Computed values

crystal  symmetry  functional  ion-clamped dielectric constant (r²SCAN)
In2SeS2  Cc  r2SCAN  5.82